Pb2(SO4)F2 in C2/c, (001) surface, ending in Pb over O, from the bulk band edges
functional: r²SCAN
electron affinity χ: 1.60 eV

Sr₃AlHO₄(101) slab in I4/mcm, no. 140, top layer half a plane of HO₂, then Sr, O, SrAl, O, Sr, HO₂ and Sr, from the bulk band edges
functional: r²SCAN
electron affinity χ: 0.13 eV

Ag₂MgFeF₇(013) slab in Imma, no. 74, top layer 2 F, then 2 F and AgMg₂Fe, from the bulk band edges
functional: r2SCAN+U
electron affinity χ: 4.64 eV

Cd₄TeSeS₂(102) slab in I-42m, no. 121, top layer Cd, then Cd₂TeSeS₂, from the bulk band edges
functional: HSE06
electron affinity χ: 4.60 eV

CaY₂O₄(311) slab in Fd-3m, no. 227, top layer half a plane of Y, then 3 O, from the bulk band edges
functional: HSE06
electron affinity χ: -0.03 eV

Sr6CaZr(BO3)6 in R-3, (10-11) surface, ending in Sr over 2 O, from the bulk band edges
functional: HSE06
electron affinity χ: -0.42 eV

Ba₃Si₂B₆O₁₆(121) slab in P-1, no. 2, top layer O, then O and SiB₂O₅, from the bulk band edges
functional: r²SCAN
electron affinity χ: 0.51 eV

SrBi₂Te₄(0001) slab in R-3m, no. 166, top layer Te, then Bi, from the bulk band edges
functional: HSE06
electron affinity χ: 4.36 eV

Zn₃Se₂S(010) slab in Cc, no. 9, top layer Zn₂Se₂, then Zn₂SeS, from the bulk band edges
functional: r²SCAN
electron affinity χ: 3.91 eV

Y₂VO₅(20-1) slab in C2/c, no. 15, top layer O, then O, from the bulk band edges
functional: r2SCAN+U
electron affinity χ: 2.77 eV

Ba₃(BO₃)₂(0001) slab in R-3c, no. 167, top layer BO₃, then 3 Ba, from the bulk band edges
functional: r²SCAN
electron affinity χ: -0.56 eV

BaTiV₂O₈(0001) slab in P-3m1, no. 164, top layer half a plane of Ba, then O, from the bulk band edges
functional: r²SCAN
electron affinity χ: 2.98 eV

Sr2V2O7 in C2/m, (11-1) surface, ending in 2 O over V, from the bulk band edges
functional: r²SCAN
electron affinity χ: 3.63 eV

Y2(SO4)3 in R-3c, (01-12) surface, ending in O over SO2, from the bulk band edges
functional: HSE06
electron affinity χ: 1.55 eV

RbScO2 in R-3m, (10-14) surface, ending in O over RbSc, from the bulk band edges
functional: HSE06
electron affinity χ: -0.46 eV

Mg₃HgSe₄(100) slab in Pmn2₁, no. 31, top layer Mg₂Se₂, then MgHgSe₂, from the bulk band edges
functional: HSE06
electron affinity χ: 3.96 eV